Calculated properties

MACE-MPA-0 (machine-learned potential) predicts that Al2Ga3InP6 [P3m1] has a lowest zone-centre optic mode frequency (negative when imaginary) of 43.67 cm^-1. DFT-PBEsol predicts that Pd2Ca3 [Immm] has a lowest zone-centre optic mode frequency (negative when imaginary) of 61.99 cm^-1, an electron-phonon mass enhancement parameter λ of 0.217 and an electron mean free path at 300 K of 12.62 nm. DFT-PBEsol gives TiAg2CdS4 [I-4] (constrained to the MgAg2TiS4 lattice) a lowest zone-centre optic mode frequency (negative when imaginary) of 23.88 cm^-1, an average ε∞ of 8.893 and a direction-averaged n(0) of 2.982. DFT-HSE06 predicts that TiIr5P [P4/mmm] (on the lattice of TiPt5P) has a lowest zone-centre optic mode frequency (negative when imaginary) of 87.21 cm^-1.